First-principles data

Compound, Space group, System, Method, Remark, Result
Gd₁.₂₅Y₀.₇₅WO₆, "P2₁2₁2₁, no. 19", random mixed crystal, DFT-r2SCAN, -, ΔE_mix 0.9 meV per atom; mixing enthalpy interaction parameter 0.018 eV per shared site; net spin magnetic moment per atom 0.00 μB per atom
Zn₀.₁₂₅Cu₀.₈₇₅WO₄, "P2/c, no. 13", random mixed crystal, DFT-r2SCAN, "The cell didn't keep the structure that is given, since it was strained by 7%, so its values are those of a distorted form", ΔE_mix 2.3 meV per atom; mixing enthalpy interaction parameter 0.128 eV per shared site; net spin magnetic moment per atom 0.00 μB per atom; excess volume relative to Vegard's law 0.8 %
ZnV₀.₂₅Al₁.₇₅O₄, "I4₁/amd, no. 141", random mixed crystal, r2SCAN+U, -, ΔE_mix 6.9 meV per atom; mixing enthalpy interaction parameter 0.221 eV per shared site; net spin magnetic moment per atom 0.00 μB per atom; ρ_calc 4.69 g/cm^3; excess volume relative to Vegard's law 0.1 %